According to rev-vdW-DF2, Ni(CH$_3$NC(CH$_3$)NCH$_2$) adsorbate on NiAl(100) with Al termination has a shortest bond from adsorbate Ni to surface Al of 2.35 Å, a shortest bond from adsorbate Ni to surface Ni of 2.74 Å, a shortest bond from adsorbate C to surface Al of 2.06 Å, a shortest bond from adsorbate N to surface Al of 1.97 Å, a longest C-N bond length within the adsorbate of 1.48 Å and a C-C bond length within the adsorbate of 1.51 Å.